Computed values

rev-vdW-DF2 predicts that the Cu(10-11) surface (space group R-3m) (10.8 Å slab) has a density of states within about 0.2 eV of the Fermi level of 0.308 states/eV per atom.

r2SCAN+rVV10 predicts that a two-dimensional crystal of V2O5 (space group P21/c) (1L) (remark: doubtful: it includes the strain energy of another functional's geometry) has a formation energy of -2.32 eV/atom.